Simulation summary

Formula  Space group  Case  lab value  Method  Remark  Result
rock-salt tin arsenide  Fm-3m  (001) slab, 11.4 Å slab  -  PBEsol  -  surface energy 0.43 J/m2
MgZnSe2  P4/mmm  -  -  PBEsol  -  mean Fermi velocity 3.555 10⁵ m/s
AlB2-type TaB2  P6/mmm  P substituting for B, under +0.75% of biaxial strain in the (0001) plane, 25% P  -  PBE  -  lattice constant c 4.202 Å; mean distance from the doped site to its 3 nearest neighbours 1.981 Å; change in volume per atom 24.99 %
TaWC2  Pmm2  -  -  PBE  -  density of states within about 0.4 eV of the Fermi level 0.553 states/eV per atom
tiemannite (mercury selenide)  -  -  a = 6.084 Å (zincblende, 298 K), density = 8.21 g/cm³ (cubic, 298 K)  PBEsol  -  lattice constant a 6.138 Å; density 8.029 g/cm³; mean distance to the nearest neighbour 2.658 Å; mean distance from Se to its 4 nearest neighbours 2.658 Å
orthorhombic tridymite (silica)  C222_1  neutral interstitial copper atom, periodic cell with 36 atoms  undoped SiO2 (quartz, P3121): band gap = 9.0 eV (approximate)  PBEsol  -  calculated widest gap near the Fermi level 1.538 eV; calculated gap between filled and empty levels 0.416 eV
In3ScAl2N6  P31m  mercury substituting for indium, 1 of 9 replaced  -  AM05  doubtful: it includes the strain energy of another functional's geometry  substitution energy 3.37 eV
CdZn3S4  P3m1  indium substituting for cadmium, 1 of 4 replaced  -  PBE  -  lattice constant a 3.918 Å; lattice constant c 13.11 Å; mean distance from the doped site to its 4 nearest neighbours 2.603 Å; change in volume per atom 1.030 %
MgHf2Zr  Pmm2  neutral hafnium-site vacancy (site 3 of 4), periodic cell with 24 atoms  -  PBEsol  -  mean outward shift of the defect site's first shell of neighbours -0.018 Å; largest shift of a host atom 0.090 Å
TaW2  Fmmm  -  -  PBEsol  -  lattice constant a 3.181 Å; lattice constant b 4.528 Å; lattice constant c 13.49 Å; density 18.75 g/cm³; mean distance to the nearest neighbour 2.726 Å; shortest distance between two atoms 2.705 Å
W3Ge2Si4  C2/m  (010) slab, 4.6 Å slab  -  LDA  -  work function 4.92 eV
PtSSe  P-3m1  Bi substituting for Pt, 1 in 8  -  PBE+D3(BJ)  -  density of states within about 0.4 eV of the Fermi level 0.260 states/eV per atom